Computed values

Task: estimate the rev-vdW-DF2 result for the reaction Ti(CH3)2Cp2* + H* → Ti(CH3)Cp2* + CH4* on Si-terminated C49-TiSi2(021) (axes a < c < b) (remark: the saddle is only one stage's, and another may be higher; the barrier may be far too high, as the path may not begin at the reactant's lowest pose; DFT didn't follow the whole path).
Answer: Ti-C distance in the transition state (breaking bond) 2.34 Å, C-H distance in the transition state (forming bond) 1.51 Å, magnitude of the transition state's imaginary frequency (rigid slab) 1095 cm-1, net Bader charge on the adsorbate in the transition state 0.17 e and zero-point correction to the forward barrier -0.06 eV